With HSE06, we obtain for the N–N complex (NO–NO) in magnesia (Fm-3m) (minimum-energy configuration at every charge state) (remark: the supercell may bias an open shell's anisotropy; not checked against measurements) a min eig(Pij), elastic dipole tensor, q = +3, EF − E_VBM = 0 (positive for expansion) of 20.6 eV, an elastic dipole tensor, middle principal component, q = +3, EF at VBM, positive if the defect expands the lattice of 21.3 eV and a P_max(q = +3, EF = E_VBM), largest eigenvalue of the elastic dipole tensor (positive = expansion) of 27.4 eV. With DD-r²SCAN, we obtain for the La–C complex (LaZr–CO) in ordered Hf0.5Zr0.5O2 (Pc) (alloy with ordered site occupancies, energetically preferred defect structure taken separately for each charge) (remark: the supercell may bias an open shell's anisotropy; not checked against measurements) a minimum principal component of the elastic dipole tensor for q = 0 (positive = expansive) of 15.8 eV, an intermediate eigenvalue of the elastic dipole tensor in charge state 0 (positive for lattice expansion) of 22.6 eV and a highest principal component of the elastic dipole tensor, P_max (charge state 0, positive for expansion of the host) of 27.0 eV.